Calculated properties

2H-MoSe₂:N (P63/mmc, [N] = 6.7×10²⁰ cm⁻³, 2.08% of Se sites) (bulk layered material, ordered neutral dopants, lattice constants fixed at pristine r2SCAN+rVV10 values, SOC neglected) was studied in LAK on r²SCAN+rVV10 geometries (remark: not checked against measurements; its carriers are neither clearly free nor bound; the valence band edge is ill-defined), where its shift on doping of the lowest level into which the valence band edge splits (minority spin) equals -0.389 eV, its spectral weight of the lowest level into which the valence band edge splits (minority spin) equals 32 %, its shift on doping of the second-lowest level into which the valence band edge splits (minority spin) equals 0.278 eV and its spectral weight of the second-lowest level into which the valence band edge splits (minority spin) equals 63 %.
Within HSE06 on r²SCAN geometries, Si (Fd-3m) with Tl on 3.12% of the Si sites (1.5×10²¹ cm⁻³) (periodic array of neutral dopants, at the undoped r2SCAN lattice, no spin-orbit coupling) (remark: not checked against measurements) is found to have a shift on doping of the lowest level into which the valence band edge splits of -0.824 eV, a spectral weight of the lowest level into which the valence band edge splits of 19 %, a shift on doping of the second-lowest level into which the valence band edge splits of 0.380 eV and a spectral weight of the second-lowest level into which the valence band edge splits of 77 %.
Within LAK on r²SCAN geometries, Zn-doped GaN (P63mc, 6.25% of Ga sites substituted, 2.7×10²¹ cm⁻³) (periodically doped with neutral impurities, r2SCAN cell parameters from before doping, excluding SOC) (remark: not checked against measurements) is found to have a shift on doping of the lowest level into which the valence band edge splits (minority spin) of -0.248 eV, a spectral weight of the lowest level into which the valence band edge splits (minority spin) of 31 %, a shift on doping of the second-lowest level into which the valence band edge splits (minority spin) of 0.358 eV and a spectral weight of the second-lowest level into which the valence band edge splits (minority spin) of 65 %.
Cd-doped GaN (P63mc, 2.08% of Ga sites substituted, 9.2×10²⁰ cm⁻³) (periodically doped with neutral impurities, r2SCAN cell parameters from before doping, excluding SOC) was studied in LAK on r²SCAN geometries (remark: not checked against measurements), where its shift on doping of the lowest level into which the valence band edge splits (minority spin) equals -0.252 eV, its spectral weight of the lowest level into which the valence band edge splits (minority spin) equals 25 %, its shift on doping of the second-lowest level into which the valence band edge splits (minority spin) equals 0.163 eV and its spectral weight of the second-lowest level into which the valence band edge splits (minority spin) equals 72 %.
Within TASK on r²SCAN+rVV10 geometries, 2H-MoS₂:Ta (P63/mmc, 12.5% Mo-site substitution, [Ta] = 2.3×10²¹ cm⁻³) (bulk layered material, ordered neutral dopants, lattice constants fixed at pristine r2SCAN+rVV10 values, SOC neglected) (remark: not checked against measurements) is found to have a shift on doping of the lowest level into which the valence band edge splits of -0.827 eV, a spectral weight of the lowest level into which the valence band edge splits of 8 %, a shift on doping of the second-lowest level into which the valence band edge splits of 0.253 eV and a spectral weight of the second-lowest level into which the valence band edge splits of 89 %.
3C-SiC (F-43m) with Ga on 6.25% of the C sites (3.0×10²¹ cm⁻³) (periodic array of neutral dopants, at the undoped r2SCAN lattice, no spin-orbit coupling) was studied in r2SCAN (remark: not checked against measurements; its carriers are neither clearly free nor bound; the valence band edge is ill-defined), where its shift on doping of the lowest level into which the valence band edge splits equals -0.544 eV, its spectral weight of the lowest level into which the valence band edge splits equals 59 %, its shift on doping of the second-lowest level into which the valence band edge splits equals 1.371 eV and its spectral weight of the second-lowest level into which the valence band edge splits equals 35 %.